Computed values

DFT (r2SCAN) run on rhombohedral AuInS₂ in R3̄m, T = 300 K finished: a-axis lattice thermal conductivity = 7.0 W/(m K), b-axis lattice thermal conductivity = 7.0 W/(m K), κ_lat (c axis) = 16 W/(m K)
DFT (r2SCAN) run on monoclinic Ca₂MnN₃ in C2/c, T = 600 K finished: cubic anharmonic force as a percentage of the harmonic force at classical thermal displacements = 22, four-phonon share of heat-carrying phonon scattering in per cent = 27, off-diagonal contribution to lattice thermal conductivity in percent = 51